{"compound": "Ca2La3Ir2", "space_group": "C2/m", "system": "(110) surface, 11.2 Å film", "method": "r2SCAN", "WF [eV]": 2.7}
{"compound": "Mo2SSe2Te", "system": "As replacing Se (site 2 of 2) in a sheet, 1 in every 12 substituted", "method": "PBEsol", "remark": "doubtful", "WF [eV]": 4.8}
{"compound": "Cs2KAu3C6", "space_group": "C2/m", "method": "WC", "directional harmonic mean hole mass ⟨1/mh*⟩⁻¹ [m₀]": 0.742}
{"compound": "LaRhAgGa2", "space_group": "Cmme", "system": "Li replacing Ag, 1 in every 6 substituted", "method": "r2SCAN+SOC", "density of electronic states g(E) within roughly 0.4 eV on either side of the Fermi level [states/eV per atom]": 0.506}
{"compound": "Mg3TaIr4", "space_group": "P4/mmm", "system": "neutral Ta vacancy, 32-atom cell, from the pure elements", "method": "r2SCAN", "defect formation enthalpy ΔHf [eV]": 6.0}
{"compound": "indium(III) sulfide (In2S3)", "space_group": "Fddd", "system": "neutral In-site vacancy (site 1 of 2), 40-atom simulation cell, S-rich chemical potentials", "method": "PBEsol", "remark": "doubtful: the cell isn't fully relaxed", "defect formation enthalpy ΔHf [eV]": 3.7}
{"compound": "Nb8Ir", "space_group": "I4/mmm", "system": "(1 0 0) surface, d_slab = 14.5 Å", "method": "MS1", "remark": "doubtful: it includes the strain energy of another functional's geometry", "specific surface energy [J m-2]": 2.9}
{"compound": "Hf2TiNi4Ge4", "space_group": "Immm", "system": "neutral Hf-site vacancy, 33 atoms/cell", "method": "r2SCAN", "density of electronic states g(E) within roughly 0.4 eV on either side of the Fermi level [states/eV per atom]": 0.512}
{"compound": "NbO", "space_group": "Pm-3m", "method": "PBEsol+DMFT", "maximum long-time d-shell magnetic moment in the paramagnetic phase [μB]": 0.099, "instantaneous d-shell moment (maximum over sites) [μB]": 1.580}
{"compound": "Au4Zn3In", "space_group": "P4/mmm", "system": "neutral Zn-on-Au antisite defect, 32 atoms/cell", "method": "mBEEF", "density of electronic states g(E) within roughly 0.4 eV on either side of the Fermi level [states/eV per atom]": 0.231}
{"compound": "LaHf2Pd9", "space_group": "P4/mmm", "system": "neutral Hf-on-Pd antisite defect (site 3 of 4), 24 atoms/cell", "method": "PBEsol", "density of electronic states g(E) within roughly 0.4 eV on either side of the Fermi level [states/eV per atom]": 0.406}
{"compound": "InAl4P2As3", "space_group": "Imm2", "system": "(1 0 0) surface, d_slab = 4.0 Å", "method": "HSE06", "specific surface energy [J m-2]": 0.6}
{"compound": "Ba3Cu4P4", "space_group": "P-3m1", "method": "HSE06", "density of electronic states g(E) within roughly 0.4 eV on either side of the Fermi level [states/eV per atom]": 0.327}
{"compound": "GeSi8C", "space_group": "Cm", "system": "neutral Ge-on-Si antisite defect (site 3 of 8), 60-atom supercell, referenced to the pure elements", "method": "PET-OMAD-S (machine-learned potential)", "defect formation enthalpy ΔHf [eV]": 0.1}
{"compound": "Sn2GeSiO8", "space_group": "C2", "method": "PBEsol", "remark": "doubtful", "directional harmonic mean hole mass ⟨1/mh*⟩⁻¹ [m₀]": 4.360}
{"compound": "HfZrTaS6", "system": "Br replacing S (next to 1 Hf and 2 Zr) in a sheet, 1 in every 18 substituted", "method": "LDA", "remark": "doubtful: the cells may differ in a second way, such as a distortion that only some of them made, so their differences needn't come from the stated change", "WF [eV]": 5.4}